Simulation summary

With r2SCAN+rVV10, we obtain for C<sub>10</sub>H<sub>10</sub>Cl<sub>4</sub>N<sub>4</sub>Zn in C2/c, monoclinic a d<sub>NN</sub>(N–H) of 1.01 Å, a d<sub>NN</sub>(C–H) of 1.08 Å, a d<sub>NN</sub>(C–N) of 1.34 Å, a d<sub>NN</sub>(C–Cl) of 1.73 Å, a d<sub>NN</sub>(Zn–N) of 2.02 Å and a d<sub>NN</sub>(Zn–Cl) of 2.27 Å.
Calculations on NiCeP<sub>2</sub> in I-4m2, tetragonal with r²SCAN yield a d<sub>NN</sub>(Ni–P) of 2.25 Å and a d<sub>NN</sub>(Ce–Ni) of 2.97 Å.
With r2SCAN+U, we obtain for V<sub>5</sub>Fe<sub>3</sub>O<sub>16</sub> in P2, monoclinic a d<sub>NN</sub>(V–O) of 1.74 Å and a d<sub>NN</sub>(Fe–O) of 1.93 Å.
Calculations on PdHgF<sub>5</sub> in C2/c, monoclinic with r²SCAN yield a d<sub>NN</sub>(Pd–F) of 1.95 Å and a d<sub>NN</sub>(Hg–F) of 2.21 Å.
With r2SCAN+rVV10, we obtain for C<sub>2</sub>H<sub>7</sub>ClN<sub>4</sub>S in P2<sub>1</sub>/c, monoclinic a d<sub>NN</sub>(H–N) of 1.02 Å, a d<sub>NN</sub>(C–N) of 1.32 Å, a d<sub>NN</sub>(C–S) of 1.67 Å and a d<sub>NN</sub>(H–Cl) of 2.23 Å.
Calculations on Cs<sub>3</sub>Ge<sub>2</sub>Br<sub>7</sub> in I4/mmm, tetragonal with r2SCAN+rVV10 yield a d<sub>NN</sub>(Ge–Br) of 2.74 Å and a d<sub>NN</sub>(Cs–Br) of 3.58 Å.
Calculations on Ir<sub>3</sub>TiCa<sub>2</sub>Ge<sub>4</sub> in P-4m2, tetragonal with r²SCAN yield a d<sub>NN</sub>(Ir–Ge) of 2.46 Å, a d<sub>NN</sub>(Ti–Ge) of 2.58 Å and a d<sub>NN</sub>(Ca–Ge) of 3.13 Å.
Calculations on PbBa<sub>3</sub>Br<sub>8</sub> in I4/mmm, tetragonal with r2SCAN+rVV10 yield a d<sub>NN</sub>(Pb–Br) of 3.21 Å and a d<sub>NN</sub>(Ba–Br) of 3.30 Å.
Calculations on Ir<sub>3</sub>HoB<sub>2</sub> in P6/mmm, hexagonal with r²SCAN yield a d<sub>NN</sub>(Ir–B) of 2.21 Å and a d<sub>NN</sub>(Ho–Ho) of 3.12 Å.
Calculations on SrZn(CO3)2 in R-3 with r²SCAN yield a d<sub>NN</sub>(C–O) of 1.29 Å, a d<sub>NN</sub>(Zn–O) of 2.09 Å and a d<sub>NN</sub>(Sr–O) of 2.53 Å.
With r2SCAN+rVV10, we obtain for RhY<sub>4</sub>Se<sub>2</sub> in Cmcm, orthorhombic a d<sub>NN</sub>(Y–Rh) of 2.77 Å and a d<sub>NN</sub>(Y–Se) of 2.82 Å.
Calculations on CuCa<sub>3</sub> in Pnma, orthorhombic with r²SCAN yield a d<sub>NN</sub>(Ca–Cu) of 2.92 Å.
Calculations on FeLaCaO<sub>4</sub> in I4mm, tetragonal with r2SCAN+U yield a d<sub>NN</sub>(Fe–O) of 1.93 Å, a d<sub>NN</sub>(Ca–O) of 2.26 Å and a d<sub>NN</sub>(La–O) of 2.31 Å.
Calculations on MgNaAsO<sub>4</sub> in I-4, tetragonal with r²SCAN yield a d<sub>NN</sub>(As–O) of 1.69 Å, a d<sub>NN</sub>(Mg–O) of 1.96 Å and a d<sub>NN</sub>(Na–O) of 2.35 Å.
With r²SCAN, we obtain for InAgSc<sub>2</sub> in Fm-3m, cubic a d<sub>NN</sub>(Sc–Ag) of 3.02 Å and a d<sub>NN</sub>(Sc–In) of 3.02 Å.
Calculations on V6SiSb in Pm-3 with r²SCAN yield a d<sub>NN</sub>(V–V) of 2.27 Å, a d<sub>NN</sub>(V–Si) of 2.65 Å and a d<sub>NN</sub>(V–Sb) of 2.71 Å.
Calculations on Re<sub>6</sub>Ba<sub>16</sub>O<sub>37</sub> in C2/m, monoclinic with r²SCAN yield a d<sub>NN</sub>(Re–O) of 1.81 Å and a d<sub>NN</sub>(Ba–O) of 2.47 Å.
Calculations on Fr2CdH4 in Pnma with r²SCAN yield a d<sub>NN</sub>(Cd–H) of 1.83 Å and a d<sub>NN</sub>(Fr–H) of 3.15 Å.
Calculations on Ir<sub>12</sub>TiHf<sub>3</sub> in P4/mmm, tetragonal with r²SCAN yield a d<sub>NN</sub>(Ir–Ir) of 2.71 Å, a d<sub>NN</sub>(Ti–Ir) of 2.71 Å and a d<sub>NN</sub>(Hf–Ir) of 2.77 Å.
With r²SCAN, we obtain for AlIn<sub>4</sub>Y<sub>5</sub> in P4/mmm, tetragonal a d<sub>NN</sub>(Y–Al) of 3.16 Å and a d<sub>NN</sub>(Y–In) of 3.24 Å.
With r²SCAN, we obtain for EuAuAl6 in P4/mmm a d<sub>NN</sub>(Al–Al) of 2.54 Å, a d<sub>NN</sub>(Au–Al) of 2.61 Å and a d<sub>NN</sub>(Eu–Al) of 3.30 Å.
Calculations on Zn<sub>2</sub>HgCs<sub>3</sub>F<sub>9</sub> in P-3m1, trigonal with r²SCAN yield a d<sub>NN</sub>(Zn–F) of 2.05 Å, a d<sub>NN</sub>(Hg–F) of 2.33 Å and a d<sub>NN</sub>(Cs–F) of 3.03 Å.
With r2SCAN+U+rVV10, we obtain for MoCs<sub>3</sub>Br<sub>7</sub> in Cm, monoclinic a d<sub>NN</sub>(Mo–Br) of 2.54 Å and a d<sub>NN</sub>(Cs–Br) of 3.52 Å.
Calculations on HgKCsCl<sub>4</sub> in P2<sub>1</sub>/m, monoclinic with r2SCAN+rVV10 yield a d<sub>NN</sub>(Hg–Cl) of 2.47 Å, a d<sub>NN</sub>(K–Cl) of 3.12 Å and a d<sub>NN</sub>(Cs–Cl) of 3.35 Å.
Calculations on Ca2Pd2Al in Immm with r²SCAN yield a d<sub>NN</sub>(Pd–Al) of 2.52 Å and a d<sub>NN</sub>(Ca–Pd) of 3.09 Å.
With r²SCAN, we obtain for Au<sub>3</sub>AgMg<sub>4</sub>Sr<sub>2</sub> in P-4m2, tetragonal a d<sub>NN</sub>(Mg–Au) of 2.67 Å, a d<sub>NN</sub>(Mg–Ag) of 2.70 Å and a d<sub>NN</sub>(Sr–Ag) of 3.52 Å.
Calculations on In<sub>2</sub>Mg<sub>4</sub>La in P4<sub>2</sub>/mnm, tetragonal with r²SCAN yield a d<sub>NN</sub>(Mg–In) of 2.89 Å and a d<sub>NN</sub>(La–In) of 3.48 Å.
Calculations on La4Pd3Te8 in P-4m2 with r2SCAN+rVV10 yield a d<sub>NN</sub>(Pd–Te) of 2.70 Å, a d<sub>NN</sub>(La–Pd) of 3.22 Å and a d<sub>NN</sub>(Te–Te) of 3.23 Å.
With r²SCAN, we obtain for Zn<sub>3</sub>Pt<sub>2</sub>Hf in P6/mmm, hexagonal a d<sub>NN</sub>(Zn–Zn) of 2.52 Å, a d<sub>NN</sub>(Pt–Zn) of 2.61 Å and a d<sub>NN</sub>(Hf–Pt) of 2.91 Å.
Calculations on Na4EuSi2Se6 in C2 with r2SCAN+rVV10 yield a d<sub>NN</sub>(Si–Se) of 2.28 Å, a d<sub>NN</sub>(Na–Se) of 2.95 Å and a d<sub>NN</sub>(Eu–Se) of 3.06 Å.
Calculations on LiWMoO<sub>11</sub>P<sub>2</sub> in Cm, monoclinic with r2SCAN+U yield a d<sub>NN</sub>(P–O) of 1.50 Å, a d<sub>NN</sub>(Mo–O) of 1.68 Å, a d<sub>NN</sub>(W–O) of 1.71 Å and a d<sub>NN</sub>(Li–O) of 1.92 Å.
Calculations on Al<sub>4</sub>Rh<sub>3</sub>Ni in P4/mmm, tetragonal with r²SCAN yield a d<sub>NN</sub>(Ni–Al) of 2.50 Å and a d<sub>NN</sub>(Rh–Al) of 2.57 Å.